Computed values

Calculations on Na2Cu2ZrS4 (space group C2/m) with r²SCAN yield a mean Na on-site force constant of 26 N/m, a mean Cu on-site force constant of 67 N/m, a mean Zr on-site force constant of 138 N/m and a mean S on-site force constant of 118 N/m. Calculations on Cs2Ni3S4 (space group Fmmm) with r²SCAN yield a mean Cs on-site force constant of 32 N/m, a mean Ni on-site force constant of 183 N/m and a mean S on-site force constant of 146 N/m. Calculations on ErV2Al20 (space group Fd-3m) with r²SCAN yield a mean Er on-site force constant of 83 N/m, a mean V on-site force constant of 231 N/m and a mean Al on-site force constant of 109 N/m. With r²SCAN, we obtain for MgRu2O6 (space group P4_2/mnm) a mean Mg on-site force constant of 158 N/m, a mean Ru on-site force constant of 517 N/m and a mean O on-site force constant of 226 N/m. With r2SCAN+rVV10, we obtain for FrLiPo (space group P4/nmm) a mean Fr on-site force constant of 26 N/m, a mean Li on-site force constant of 25 N/m and a mean Po on-site force constant of 46 N/m. With r2SCAN+rVV10, we obtain for hexagonal antiperovskite Ba3SbN a mean Ba on-site force constant of 66 N/m, a mean Sb on-site force constant of 42 N/m and a mean N on-site force constant of 83 N/m. With r²SCAN, we obtain for TiGeO4 (space group I-4m2) a mean Ti on-site force constant of 412 N/m, a mean Ge on-site force constant of 392 N/m and a mean O on-site force constant of 258 N/m. Calculations on YAuTe2 (space group R3m) with r2SCAN+rVV10 yield a mean Y on-site force constant of 111 N/m, a mean Au on-site force constant of 76 N/m and a mean Te on-site force constant of 90 N/m.